We ran r2SCAN on TiMoC (P3m1) (remark: doubtful: it includes the strain energy of another functional's geometry) and found that its formation energy is -0.55 eV/atom. We ran LAK on TaNb3N4 (Pmm2) (remark: doubtful: it includes the strain energy of another functional's geometry) and found that its formation energy is -1.23 eV/atom. When Pb2Sn2Se2TeS (P4/mmm) (2 + 2 superlattice) is calculated with PBEsol, the formation energy is -0.41 eV/atom. When a sheet of WSSe is calculated with LDA (remark: doubtful: it includes the strain energy of another functional's geometry), the formation energy is -0.76 eV/atom.